First-principles data

r2SCAN gives an O atom (bonded to 3 In; 2.72 Å from the defect) at an O vacancy with one H 4.3 Å away (charge -1; as H on metal; the missing O was bonded to 2 In and 1 Ga; the metals nearest to the vacant site are In at 1.8 Å, In at 2.0 Å, In at 2.2 Å, In at 2.3 Å and In at 3.8 Å) in a-In-Ga-O (cation ratio In:Ga = 2:1) (remark: such values missed their lab check; a learned potential made the glass; it may ionize in a larger cell; metals trap two of the electrons, and in HSE06 such forms are almost never as stable as charge +1) a ¹⁷O quadrupolar coupling constant C_Q of 5.95 MHz and an EFG asymmetry parameter η of 0.43.
r2SCAN predicts that an O atom (bonded to 1 In and 2 Ga; 2.41 Å from the defect) at an O vacancy with two H 3.5 and 4.1 Å away (charge 0; as two H on metals; the missing O was bonded to 1 In and 2 Ga; the metals nearest to the vacant site are Ga at 2.0 Å, In at 2.0 Å, Ga at 2.3 Å, In at 3.0 Å and In at 3.5 Å) in a-In-Ga-O (cation ratio In:Ga = 1:2) (remark: such values missed their lab check; a learned potential made the glass) has a ¹⁷O quadrupolar coupling constant C_Q of 6.20 MHz and an EFG asymmetry parameter η of 0.17.
r2SCAN gives an O atom (bonded to 1 In and 3 Zn; to 2 In and 2 Zn without the defect; 1.88 Å from the defect) at an O vacancy holding one H (charge +1; as H on metal; the missing O was bonded to 3 In and 2 Zn; nearest metals Zn at 1.9 Å, In at 2.1 Å, In at 2.5 Å, In at 2.7 Å and Zn at 2.7 Å) in a-In-Zn-O (cation ratio In:Zn = 1:2) (remark: such values missed their lab check; a learned potential made the glass) a ¹⁷O quadrupolar coupling constant C_Q of 2.79 MHz and an EFG asymmetry parameter η of 0.75.
LAK on r2SCAN geometries gives an O atom (bonded to 3 In and 1 Zn at 1.98 to 2.24 Å) in amorphous mixed oxide of indium, gallium and zinc in the atomic proportions 2:3:1 (undefected host, quenched structure no. 3) (remark: such values missed their lab check; a learned potential made the glass) a ¹⁷O quadrupolar coupling constant C_Q of 2.27 MHz.
LAK on r2SCAN geometries predicts that an O atom (bonded to 3 Ga at 1.85 to 1.88 Å) (the higher in coupling of 2 such) in am-Ga2O3 (undefected host, quenched structure no. 8) (remark: such values missed their lab check; a learned potential made the glass) has a ¹⁷O quadrupolar coupling constant C_Q of 5.01 MHz.
HSE06 on r2SCAN geometries predicts that an O atom (neighbours Ga at 1.82 Å (which has 4 O), Ga at 1.84 Å (4 O), Zn at 2.01 Å (4 O); 2.84 Å from the defect) at an O vacancy holding one H (charge +1; as H on metal; the missing O was bonded to 2 Ga and 1 Zn; nearest metals Ga at 1.8 Å, Zn at 2.0 Å, Ga at 2.8 Å, Ga at 3.5 Å and Ga at 3.6 Å) in a-Ga-Zn-O (cation ratio Ga:Zn = 1:1) (remark: such values missed their lab check; a learned potential made the glass; the sign means little, as η is near 1) has a ¹⁷O quadrupolar coupling constant C_Q of -3.93 MHz and an EFG asymmetry parameter η of 0.97.
r2SCAN predicts that an O atom (bonded to 4 Ga; 3.94 Å from the defect) at an O vacancy holding two H (charge +2; as one H on metal and a hydroxyl; the missing O was bonded to 3 Ga; nearest metals Ga at 1.8 Å, Ga at 2.1 Å, Ga at 2.1 Å, Ga at 3.1 Å and Ga at 3.6 Å) in a-In-Ga-O (cation ratio In:Ga = 1:5) (remark: such values missed their lab check; a learned potential made the glass) has a ¹⁷O quadrupolar coupling constant C_Q of -3.16 MHz and an EFG asymmetry parameter η of 0.67.
HSE06 on r2SCAN geometries predicts that an O atom (bonded to 2 Ga and 1 Zn; 2.85 Å from the defect) at an O vacancy (charge 0; the missing O was bonded to 2 Ga and 1 Zn; nearest metals Ga at 1.4 Å, Ga at 1.6 Å, Zn at 2.3 Å, Ga at 2.8 Å and Ga at 3.2 Å) in a-Ga-Zn-O (cation ratio Ga:Zn = 5:1) (remark: such values missed their lab check; a learned potential made the glass) has a ¹⁷O quadrupolar coupling constant C_Q of 5.52 MHz.
LAK on r2SCAN geometries predicts that an O atom (bonded to 3 In; 3.49 Å from the defect) at an O vacancy (charge +2; the missing O was bonded to 3 In; nearest metals In at 1.9 Å, In at 2.1 Å, In at 3.0 Å, In at 3.6 Å and In at 3.7 Å) in a-In-Zn-O (cation ratio In:Zn = 5:1) (remark: such values missed their lab check; a learned potential made the glass; includes a lasting rearrangement of the glass) has a ¹⁷O quadrupolar coupling constant C_Q of 5.45 MHz.
LAK on r2SCAN geometries predicts that an O atom (bonded to 4 Zn; 3.72 Å from the defect) at an O vacancy (charge +2; the missing O was bonded to 1 Ga and 3 Zn; nearest metals Zn at 1.8 Å, Zn at 2.1 Å, Zn at 2.3 Å, Ga at 2.5 Å and Zn at 3.2 Å) in a-Ga-Zn-O (cation ratio Ga:Zn = 1:5) (remark: such values missed their lab check; a learned potential made the glass) has a ¹⁷O quadrupolar coupling constant C_Q of 2.12 MHz.
LAK on r2SCAN geometries predicts that an O atom (bonded to 3 In; to 4 In without the defect; 2.93 Å from the defect) at an O vacancy with one H 3.2 Å away (charge -1; as H on metal; the missing O was bonded to 2 In, 1 Ga and 1 Zn; the metals nearest to the vacant site are Ga at 1.5 Å, In at 1.9 Å, In at 2.1 Å, Ga at 3.7 Å and In at 3.8 Å) in amorphous mixed oxide of indium, gallium and zinc in the atomic proportions 4:1:1 (remark: such values missed their lab check; a learned potential made the glass; it may ionize in a larger cell; metals trap two of the electrons, and in HSE06 such forms are almost never as stable as charge +1; includes a lasting rearrangement of the glass) has a ¹⁷O quadrupolar coupling constant C_Q of 2.50 MHz.
HSE06 on r2SCAN geometries predicts that an O atom (bonded to 1 Ga and 3 Zn; 3.24 Å from the defect) at an O vacancy holding one H (charge -1; as H on metal; the missing O was bonded to 1 In, 1 Ga and 1 Zn; nearest metals Ga at 1.5 Å, Zn at 1.9 Å, In at 2.0 Å, Zn at 3.4 Å and Zn at 3.7 Å) in amorphous In-Ga-Zn oxide (In:Ga:Zn = 2:1:2) (remark: such values missed their lab check; a learned potential made the glass; it may ionize in a larger cell; metals trap two of the electrons, and in HSE06 such forms are almost never as stable as charge +1) has a ¹⁷O quadrupolar coupling constant C_Q of 3.39 MHz.
LAK on r2SCAN geometries gives an O atom (bonded to 4 Zn at 1.96 to 2.04 Å) (the lower in coupling of 2 such) in amorphous In-Zn oxide (In:Zn = 1:5) (defect-free, quenched sample 5) (remark: such values missed their lab check; a learned potential made the glass; the sign means little, as η is near 1) a ¹⁷O quadrupolar coupling constant C_Q of -2.46 MHz.
r2SCAN predicts that an O atom (bonded to 3 In and 1 Zn; 3.07 Å from the defect) at an O vacancy with one H 2.5 Å away (charge -1; as H on metal; the missing O was bonded to 3 In and 1 Ga; the metals nearest to the vacant site are Ga at 1.6 Å, In at 2.1 Å, In at 2.2 Å, In at 2.4 Å and In at 3.6 Å) in amorphous mixed oxide of indium, gallium and zinc in the atomic proportions 10:1:1 (remark: such values missed their lab check; a learned potential made the glass; the structure isn't a minimum in HSE06; metals trap two of the electrons, and in HSE06 such forms are almost never as stable as charge +1) has a ¹⁷O quadrupolar coupling constant C_Q of 3.29 MHz and an EFG asymmetry parameter η of 0.55.
HSE06 on r2SCAN geometries predicts that an O atom (bonded to 3 Ga; 3.81 Å from the defect) at an O vacancy holding two H (charge 0; as two H on metals; the missing O was bonded to 2 In and 2 Ga; nearest metals Ga at 2.2 Å, Ga at 2.2 Å, In at 2.3 Å, In at 2.8 Å and In at 3.4 Å) in a-In-Ga-O (cation ratio In:Ga = 1:1) (remark: such values missed their lab check; a learned potential made the glass) has a ¹⁷O quadrupolar coupling constant C_Q of 4.95 MHz.
r2SCAN gives an O atom (bonded to 3 Ga; 3.36 Å from the defect) at an O vacancy (charge +2; the missing O was bonded to 2 Ga and 1 Zn; nearest metals Ga at 1.8 Å, Zn at 2.3 Å, Ga at 2.4 Å, Ga at 3.1 Å and Ga at 3.1 Å) in a-Ga-Zn-O (cation ratio Ga:Zn = 2:1) (remark: such values missed their lab check; a learned potential made the glass) a ¹⁷O quadrupolar coupling constant C_Q of 4.85 MHz and an EFG asymmetry parameter η of 0.21.
r2SCAN with semicore states predicts that an O atom (bonded to 2 Ga and 1 Zn at 1.88 to 1.95 Å) in a-Ga-Zn-O (cation ratio Ga:Zn = 1:2) (undefected host, quenched structure no. 5) (remark: such values missed their lab check; a learned potential made the glass) has a ¹⁷O quadrupolar coupling constant C_Q of 4.90 MHz.
r2SCAN gives an O atom (bonded to 2 In and 2 Zn; 3.48 Å from the defect) at an O vacancy (charge +2; the missing O was bonded to 1 In and 2 Zn; nearest metals Zn at 2.2 Å, In at 2.2 Å, Zn at 2.2 Å, Zn at 2.5 Å and Zn at 2.8 Å) in a-In-Zn-O (cation ratio In:Zn = 1:3) (remark: such values missed their lab check; a learned potential made the glass) a ¹⁷O quadrupolar coupling constant C_Q of 1.71 MHz and an EFG asymmetry parameter η of 0.81.
r2SCAN with semicore states gives an O atom (bonded to 4 In at 2.04 to 2.31 Å) in a-In-Zn-O (cation ratio In:Zn = 2:1) (undefected host, quenched structure no. 5) (remark: such values missed their lab check; a learned potential made the glass) a ¹⁷O quadrupolar coupling constant C_Q of -2.06 MHz.
LAK on r2SCAN geometries gives an O atom (bonded to 3 Ga; 2.73 Å from the defect) at an O vacancy with one H 3.1 Å away (charge -1; as H on metal; the missing O was bonded to 3 Ga; the metals nearest to the vacant site are Ga at 1.6 Å, Ga at 2.3 Å, Ga at 2.6 Å, Ga at 3.0 Å and Zn at 3.2 Å) in amorphous mixed oxide of indium, gallium and zinc in the atomic proportions 1:4:1 (remark: such values missed their lab check; a learned potential made the glass; it may ionize in a larger cell; metals trap two of the electrons, and in HSE06 such forms are almost never as stable as charge +1; includes a lasting rearrangement of the glass) a ¹⁷O quadrupolar coupling constant C_Q of 5.34 MHz.
LAK on r2SCAN geometries predicts that an O atom (bonded to 4 Zn; to 1 In and 3 Zn without the defect; 2.17 Å from the defect) at an O vacancy (charge +2; the missing O was bonded to 1 In and 3 Zn; nearest metals Zn at 1.9 Å, Zn at 2.1 Å, In at 2.5 Å, Zn at 2.6 Å and Zn at 3.1 Å) in amorphous mixed oxide of indium, gallium and zinc in the atomic proportions 2:1:3 (remark: such values missed their lab check; a learned potential made the glass) has a ¹⁷O quadrupolar coupling constant C_Q of 3.02 MHz.
HSE06 on r2SCAN geometries gives an O atom (neighbours In at 2.00 Å (which has 4 O), In at 2.08 Å (6 O), In at 2.14 Å (4 O); 3.24 Å from the defect) at an O vacancy holding one H (charge -1; as H on metal; the missing O was bonded to 3 In and 1 Zn; nearest metals Zn at 1.7 Å, In at 1.9 Å, In at 2.0 Å, In at 2.4 Å and Ga at 3.7 Å) in amorphous mixed oxide of indium, gallium and zinc in the atomic proportions 2:1:1 (remark: such values missed their lab check; a learned potential made the glass; it may ionize in a larger cell; metals trap two of the electrons, and in HSE06 such forms are almost never as stable as charge +1; the sign means little, as η is near 1) a ¹⁷O quadrupolar coupling constant C_Q of -5.79 MHz and an EFG asymmetry parameter η of 0.92.
HSE06 on r2SCAN geometries gives an O atom (bonded to 1 In and 2 Ga; 2.95 Å from the defect) at an O vacancy holding one H (charge +1; as H on metal; the missing O was bonded to 1 Ga and 2 Zn; nearest metals Ga at 1.9 Å, Zn at 1.9 Å, Zn at 2.5 Å, Ga at 3.3 Å and Zn at 3.4 Å) in amorphous In-Ga-Zn oxide (In:Ga:Zn = 1:1:2) (remark: such values missed their lab check; a learned potential made the glass) a ¹⁷O quadrupolar coupling constant C_Q of 6.16 MHz.
r2SCAN with semicore states gives an O atom (bonded to 3 In at 2.04 to 2.10 Å) in amorphous mixed oxide of indium, gallium and zinc in the atomic proportions 3:2:1 (undefected host, quenched structure no. 3) (remark: such values missed their lab check; a learned potential made the glass) a ¹⁷O quadrupolar coupling constant C_Q of 5.50 MHz.